With DFT (r2SCAN), we obtain for a (531̄) slab of monoclinic CrV₂O₇ (C2/c) a γ_surf of 0.52 J/m2. Calculations on a (001) slab of tetragonal Mn₃AgAsTe₂ (P4/nmm) with r2SCAN+rVV10 yield a γ_surf of 0.15 J/m2. Calculations on a (001) slab of monoclinic CuFe₂GeC₂O₄F₁₂ (C2/c) with r2SCAN+U+rVV10 (remark: may be polar) yield a γ_surf of 0.65 J/m2. Calculations on a (101̄1) slab of hexagonal TiAs (P6₃/mmc) with DFT (PBEsol) yield a γ_surf of 1.45 J/m2. With r2SCAN+rVV10, we obtain for a (112) slab of monoclinic Tl₈In₆Se₁₁ (Cm) (remark: perhaps lowered by a distortion) a γ_surf of 0.40 J/m2. Calculations on the (211) surface of BaLa2Se4 (I-42d) with DFT (r2SCAN) yield a γ_surf of 0.61 J/m2. With DFT (r2SCAN), we obtain for a (331) slab of cubic CsNbN₂ (Fd3̄m) (remark: may be polar) a γ_surf of 1.33 J/m2. With DFT (r2SCAN), we obtain for the (001) surface of V4AlC4 (I4/m) a γ_surf of 1.63 J/m2.